DFT results

Compound & Theory & Remark & Migration barrier of the pair of substitutional Mn and a vacancy on Cu sites (along [1-10]) [eV] \\
\hline
Mn diffusion along the Σ9 (111)/(-1-15)[1-10] asymmetric tilt grain boundary in fcc Cu & PBEsol & the same calculation in r2SCAN missed its lab check; metastable, as the host can rebuild around the defect & 0.80 \\